{"formula": "cristobalite-type boron phosphate", "xc": "DFT-r2SCAN", "root mean square atomic displacement (B, ∥ c, 298 K) [Å]": 0.068, "rms displacement of B perpendicular to c at 298 K [Å]": 0.069, "root mean square atomic displacement (P, ∥ c, 298 K) [Å]": 0.059, "rms displacement of P perpendicular to c at 298 K [Å]": 0.061, "root mean square atomic displacement (O, ∥ c, 298 K) [Å]": 0.083, "rms displacement of O perpendicular to c at 298 K [Å]": 0.077}
{"formula": "UO₂(O₂)·4H₂O", "sg": "C2/c", "xc": "r2SCAN+rVV10", "rms vibrational amplitude of H in the a direction at 298 K [Å]": 0.170, "rms vibrational amplitude of H in the b direction at 298 K [Å]": 0.213, "root mean square atomic displacement (H, ∥ c, 298 K) [Å]": 0.182}
{"formula": "GaCa₃N₃", "sg": "P6₃/m", "xc": "DFT-r2SCAN", "root mean square atomic displacement (Ca, ∥ c, 298 K) [Å]": 0.079, "rms displacement of Ca perpendicular to c at 298 K [Å]": 0.079, "root mean square atomic displacement (Ga, ∥ c, 298 K) [Å]": 0.079, "rms displacement of Ga perpendicular to c at 298 K [Å]": 0.067, "root mean square atomic displacement (N, ∥ c, 298 K) [Å]": 0.086, "rms displacement of N perpendicular to c at 298 K [Å]": 0.078}
{"formula": "α-gallium fluoride", "xc": "DFT-r2SCAN", "root mean square atomic displacement (Ga, ∥ c, 298 K) [Å]": 0.068, "rms displacement of Ga perpendicular to c at 298 K [Å]": 0.071, "root mean square atomic displacement (F, ∥ c, 298 K) [Å]": 0.099, "rms displacement of F perpendicular to c at 298 K [Å]": 0.096}
{"formula": "CuLaO₃", "sg": "Ama2", "xc": "DFT-r2SCAN", "rms vibrational amplitude of O in the a direction at 298 K [Å]": 0.075, "rms vibrational amplitude of O in the b direction at 298 K [Å]": 0.084, "root mean square atomic displacement (O, ∥ c, 298 K) [Å]": 0.093}
{"formula": "GaC₄N₂H₄Cl₃", "sg": "C2/c", "xc": "r2SCAN+rVV10", "rms vibrational amplitude of N in the a direction at 298 K [Å]": 0.146, "rms vibrational amplitude of N in the b direction at 298 K [Å]": 0.166, "root mean square atomic displacement (N, ∥ c, 298 K) [Å]": 0.148, "rms vibrational amplitude of H in the a direction at 298 K [Å]": 0.271, "rms vibrational amplitude of H in the b direction at 298 K [Å]": 0.232, "root mean square atomic displacement (H, ∥ c, 298 K) [Å]": 0.233}
{"formula": "MoWScO₆", "sg": "P-31c", "xc": "r2SCAN+U", "root mean square atomic displacement (Sc, ∥ c, 298 K) [Å]": 0.091, "rms displacement of Sc perpendicular to c at 298 K [Å]": 0.061, "root mean square atomic displacement (W, ∥ c, 298 K) [Å]": 0.061, "rms displacement of W perpendicular to c at 298 K [Å]": 0.051, "root mean square atomic displacement (Mo, ∥ c, 298 K) [Å]": 0.054, "rms displacement of Mo perpendicular to c at 298 K [Å]": 0.055}
{"formula": "HgTlCl₃", "sg": "Pnma", "xc": "r2SCAN+rVV10", "rms vibrational amplitude of Tl in the a direction at 298 K [Å]": 0.195, "rms vibrational amplitude of Tl in the b direction at 298 K [Å]": 0.173, "root mean square atomic displacement (Tl, ∥ c, 298 K) [Å]": 0.164, "rms vibrational amplitude of Hg in the a direction at 298 K [Å]": 0.178, "rms vibrational amplitude of Hg in the b direction at 298 K [Å]": 0.163, "root mean square atomic displacement (Hg, ∥ c, 298 K) [Å]": 0.148}
{"formula": "beryllium oxide", "sg": "P6₃/m", "xc": "DFT-r2SCAN", "root mean square atomic displacement (Be, ∥ c, 298 K) [Å]": 0.065, "rms displacement of Be perpendicular to c at 298 K [Å]": 0.070, "root mean square atomic displacement (O, ∥ c, 298 K) [Å]": 0.058, "rms displacement of O perpendicular to c at 298 K [Å]": 0.064}
{"formula": "IrNiBaO₆", "sg": "P312", "xc": "r2SCAN+U", "root mean square atomic displacement (Ba, ∥ c, 298 K) [Å]": 0.078, "rms displacement of Ba perpendicular to c at 298 K [Å]": 0.105, "root mean square atomic displacement (Ni, ∥ c, 298 K) [Å]": 0.083, "rms displacement of Ni perpendicular to c at 298 K [Å]": 0.068, "root mean square atomic displacement (Ir, ∥ c, 298 K) [Å]": 0.082, "rms displacement of Ir perpendicular to c at 298 K [Å]": 0.066}
{"formula": "NiCaSi₂O₆", "sg": "C2/c", "xc": "r2SCAN+U", "rms vibrational amplitude of Si in the a direction at 298 K [Å]": 0.059, "rms vibrational amplitude of Si in the b direction at 298 K [Å]": 0.064, "root mean square atomic displacement (Si, ∥ c, 298 K) [Å]": 0.060, "rms vibrational amplitude of O in the a direction at 298 K [Å]": 0.078, "rms vibrational amplitude of O in the b direction at 298 K [Å]": 0.081, "root mean square atomic displacement (O, ∥ c, 298 K) [Å]": 0.076}
{"formula": "Mg₄NF₅", "sg": "C2/m", "xc": "DFT-r2SCAN", "rms vibrational amplitude of Mg in the a direction at 298 K [Å]": 0.077, "rms vibrational amplitude of Mg in the b direction at 298 K [Å]": 0.079, "root mean square atomic displacement (Mg, ∥ c, 298 K) [Å]": 0.094, "rms vibrational amplitude of N in the a direction at 298 K [Å]": 0.072, "rms vibrational amplitude of N in the b direction at 298 K [Å]": 0.071, "root mean square atomic displacement (N, ∥ c, 298 K) [Å]": 0.082}